Computed values

| Formula | System | Method | Mean internuclear distance r of the bonds taking part in the stretch [angstrom] |
|---|---|---|---|
| α-cristobalite SiO2(101) with a single-silanol density of 4.9 nm⁻² | band of the Si-O stretch of OH bonded to Si (mixed with the bend of OH bonded to Si; motion of the slab's own bonds; 9 modes per cell) at the reacting site before the step O-H* + Hf(OMe)4 → O-Hf(OMe)3* + MeOH, cell covering 1.6 square nanometres | PBEsol | 1.641 |
| otherwise H-covered Si(110) | band of the Si-H stretch of SiH bonded to three Si (2 modes per cell) beside the reacting site before the step SiH2Cl2(g) → SiH2Cl* + Cl* (at two bonded surface atoms (bare Si and bare Ge)), 1.3 nm² cell | rev-vdW-DF2 | 1.509 |